First-principles data

* amorphous-phase Ga2O3, Ga atom (bonded to 6 O; 2.43 Å from the defect) at interstitial H (charge +1; as a hydroxyl; nearest metals Ga at 2.4 Å, Ga at 2.4 Å, Ga at 2.5 Å, Ga at 2.5 Å and Ga at 2.6 Å): LAK on r²SCAN geometries (remark: such values missed their lab check; a learned potential made the glass) ⁷¹Ga quadrupole coupling constant (C_Q) -18.7 MHz
* quartz (silicon(IV) oxide) (P3221), zirconium–sulfur defect pair (Zr_{Si}–S_{O}), charge -1, spin 1/2, about C1 symmetry, nucleus: S with 1 Si at 2.02 Å and 1 Zr at 2.47 Å, part of the defect, 2.47 Å from the atom with the most spin: r²SCAN on HSE06 geometries (remark: the isotropic part lacks core polarization) isotropic ³³S hyperfine constant 0.33 MHz, ³³S axial hyperfine coupling constant b (where A∥ = a + 2b) 4.92 MHz